Calculated properties

* triclinic Ca3Ni2Ga3 [No. 2], neutral Ca vacancy (VCa) (14-fold site), 32-atom supercell, elemental reference states: DFT (PBEsol) formation energy 2.3 eV
* monoclinic ordered GaTe0.5S0.5 [No. 8], neutral Ga vacancy (VGa) (site 1 of 6), 36-atom supercell, elemental reference states: rVV10 formation energy 2.1 eV
* cubic U3As4 [No. 220], neutral C in an interstitial position (C_{i}), supercell of 28 atoms, under arsenic-rich conditions: DFT-LDA (remark: doubtful: it includes the strain energy of another functional's geometry) formation energy 1.6 eV
* tetragonal CaZn2Al2 [No. 139], neutral Ca antisite on the Al site (CaAl), 25-atom supercell, elemental reference states: vdW-DF2 (remark: doubtful: it includes the strain energy of another functional's geometry) formation energy 1.6 eV